Computed values

LiRaPt2Al2 [P-3m1] | r²SCAN+rVV10 | calculated density: 8.86 g/cm^3 | energy relative to competing phases: 16 meV/atom | cohesive energy (E_coh): 4.67 eV/atom | DOS(EF): 0.38 per eV per atom